Mg2Sc2Pt3 in R-3m; LDA; density of states within about 0.2 eV of the Fermi energy: 0.542 states/eV per atom
Sc2PtPdGa2 in P-6m2; GGA-PBEsol; softest optical mode frequency at q = 0 (negative if unstable): 63.31 cm⁻¹
BaSiN2O8 in C2/m; LDA (remark: doubtful: it includes the strain energy of another functional's geometry); ΔH_f: -1.57 eV per atom
WCo4 in I4/m; r2SCAN+rVV10; magnetic moment per atom: 1.06 Bohr magnetons per atom